Computed values

crystal, space group, functional, mean atomic volume [Å^3/atom]
Rb2HgCl4, I4/mmm, DFT (r2SCAN), 32.8